r²SCAN+rVV10 run on C10H14B2Cl4N2O4Pt (P-1) finished: N 2p PDOS per atom integrated over occupied states = 3.3, occupied N 2p band centre relative to the VBM = -7.31 eV, H 1s PDOS per atom integrated over occupied states = 0.6, occupied H 1s band centre relative to the VBM = -6.99 eV, Pt 5d PDOS per atom integrated over occupied states = 8.6, occupied Pt 5d band centre relative to the VBM = -1.50 eV
r²SCAN+rVV10 run on C15H16BrNO5 (P-1) finished: C 2p PDOS per atom integrated over occupied states = 2.7, occupied C 2p band centre relative to the VBM = -4.97 eV, H 1s PDOS per atom integrated over occupied states = 0.7, occupied H 1s band centre relative to the VBM = -5.45 eV, O 2p PDOS per atom integrated over occupied states = 4.4, occupied O 2p band centre relative to the VBM = -4.09 eV
r²SCAN+rVV10 run on nickel iron telluride (Ni2FeTe3) (P2_1/m) finished: Te 5p PDOS per atom integrated over occupied states = 4.3, Te 5p-band center vs. EF (occupied states) = -3.62 eV
r2SCAN meta-GGA run on V-Mn-Rh-Ga compound VMnRh4Ga2 (P4/mmm) finished: Ga 4s PDOS per atom integrated over occupied states = 1.2, Ga 4s-band center vs. EF (occupied states) = -7.63 eV, Ga 4p PDOS per atom integrated over occupied states = 2.3, Ga 4p-band center vs. EF (occupied states) = -4.12 eV